With r2SCAN+rVV10, we obtain for trigonal lanthanum tin oxide (La<sub>2</sub>SnO<sub>5</sub>) (P-3m1) a formation enthalpy of -3.0 eV/atom. Calculations on tetragonal PtGe<sub>2</sub>O<sub>6</sub> (P4<sub>2</sub>/mnm) (spin-unpolarized) with DFT-r2SCAN yield a formation enthalpy of -1.4 eV/atom. In the lab, FeS (iron-rich pyrrhotite) shows a formation enthalpy of -23.9 kcal/mol (298 K). With DFT-PBEsol, we obtain for tetragonal iron(II) sulfide (FeS) (P4/nmm) a formation enthalpy of -0.6 eV/atom. Calculations on Mn3Al2SiO10(OH)2 (P2/m) with r2SCAN+rVV10 yield a formation enthalpy of -2.4 eV/atom. With r2SCAN+rVV10, we obtain for rhombohedral cesium mercury phosphide (Cs<sub>4</sub>HgP<sub>2</sub>) (R-3m) a formation enthalpy of -0.5 eV/atom. With DFT-r2SCAN, we obtain for orthorhombic barium aluminum selenide (Ba<sub>2</sub>Al<sub>2</sub>Se<sub>5</sub>) (Aea2) a formation enthalpy of -1.7 eV/atom. With r2SCAN+rVV10, we obtain for monoclinic zirconium vanadium telluride (ZrVTe<sub>4</sub>) (Pc) a formation enthalpy of -0.8 eV/atom. Calculations on rhombohedral BeAl<sub>3</sub>B<sub>6</sub>O<sub>13</sub>(OH)<sub>3</sub> (R3m) with DFT-r2SCAN yield a formation enthalpy of -2.5 eV/atom. Calculations on Cu3In2Sb4 (P3) with r2SCAN+rVV10 yield a formation enthalpy of 0.0 eV/atom. With DFT-r2SCAN, we obtain for Mg₃FeInN₄ (No. 10) a formation enthalpy of -0.6 eV/atom. With DFT-r2SCAN, we obtain for monoclinic zirconium tantalum oxide (ZrTa<sub>2</sub>O<sub>7</sub>) (P2<sub>1</sub>/c) a formation enthalpy of -3.3 eV/atom. With DFT-r2SCAN, we obtain for orthorhombic barium hafnium telluride (BaHfTe<sub>2</sub>) (Cmcm) a formation enthalpy of -1.4 eV/atom. Calculations on monoclinic magnesium niobium silicide (MgNb<sub>2</sub>Si) (C2/m) with DFT-r2SCAN yield a formation enthalpy of -0.4 eV/atom. With r2SCAN+rVV10, we obtain for monoclinic Ag<sub>2</sub>RhSiSe<sub>5</sub> (P2<sub>1</sub>) a formation enthalpy of -0.3 eV/atom. Calculations on monoclinic zirconium tin sulfide (ZrSnS<sub>4</sub>) (P2/c) with r2SCAN+rVV10 yield a formation enthalpy of -1.1 eV/atom. Calculations on Ag2InAs (Amm2) with r2SCAN+rVV10 yield a formation enthalpy of -0.1 eV/atom. With r2SCAN+rVV10, we obtain for tetragonal yttrium zinc selenide (Y<sub>2</sub>Zn<sub>2</sub>Se<sub>5</sub>) (P-4m2) a formation enthalpy of -1.6 eV/atom. With r2SCAN+U+rVV10, we obtain for Ni2Mo3Cl14 (P-1) a formation enthalpy of -1.1 eV/atom. In experiments on W2O5 (phase not stated), the formation enthalpy is -1419.2 kJ/mol. Calculations on monoclinic tungsten pentoxide (W<sub>2</sub>O<sub>5</sub>) (P2/m) with r2SCAN+U yield a formation enthalpy of -2.1 eV/atom. With r2SCAN+rVV10, we obtain for monoclinic gallium molybdenum nitride (GaMo<sub>3</sub>N<sub>5</sub>) (Cm) a formation enthalpy of -0.6 eV/atom. Calculations on tetragonal yttrium iron germanide (YFe<sub>10</sub>Ge<sub>2</sub>) (I4/mmm) with DFT-r2SCAN yield a formation enthalpy of -0.1 eV/atom. With r2SCAN+U, we obtain for triclinic manganese indium fluoride (Mn<sub>3</sub>In<sub>3</sub>F<sub>11</sub>) (P1) a formation enthalpy of -2.6 eV/atom. Calculations on Nb3N4 (P-31m) with DFT-r2SCAN yield a formation enthalpy of -1.1 eV/atom. Calculations on tetragonal Hf<sub>2</sub>GeAs<sub>3</sub> (P-4m2) with r2SCAN+rVV10 yield a formation enthalpy of -0.8 eV/atom. With r2SCAN+rVV10, we obtain for monoclinic IrSbTe<sub>4</sub> (Pc) a formation enthalpy of -0.1 eV/atom. Calculations on triclinic zirconium molybdenum oxide (ZrMo<sub>2</sub>O<sub>5</sub>) (P1) with DFT-r2SCAN yield a formation enthalpy of -2.5 eV/atom. With DFT-r2SCAN, we obtain for tetragonal Mn-Ir-Be compound Mn<sub>3</sub>IrBe (P4mm) a formation enthalpy of 0.4 eV/atom. Calculations on Na4Fe2RuOsO12 (P-1) with r2SCAN+U yield a formation enthalpy of -1.5 eV/atom. With r2SCAN+rVV10, we obtain for CSb7 (P321) a formation enthalpy of 0.0 eV/atom. Calculations on monoclinic gold gallium oxide (AuGa<sub>3</sub>O<sub>6</sub>) (P2/m) with DFT-r2SCAN yield a formation enthalpy of -1.5 eV/atom. With DFT-r2SCAN, we obtain for monoclinic cobalt titanium tungsten nitride (CoTi<sub>2</sub>WN<sub>5</sub>) (C2/m) a formation enthalpy of -1.0 eV/atom. With DFT-r2SCAN, we obtain for Ti2AuGa (I4/mmm) (no spin) a formation enthalpy of -0.5 eV/atom.